DFT results

* reduced-density amorphous InGaZnO4 (ρ = 5.24 g cm⁻³), O atom (bonded to 1 In, 1 Ga and 2 Zn; 3.12 Å from the defect) at interstitial H (charge +1; as a hydroxyl; nearest metals Ga at 2.4 Å, Zn at 2.5 Å, Ga at 2.7 Å, Ga at 3.4 Å and Zn at 3.5 Å): DFT (r2SCAN) (remark: such values missed their lab check; a learned potential made the glass; the sign means little, as η is near 1) ¹⁷O C_Q 1.62 MHz, quadrupolar asymmetry parameter ηQ 0.90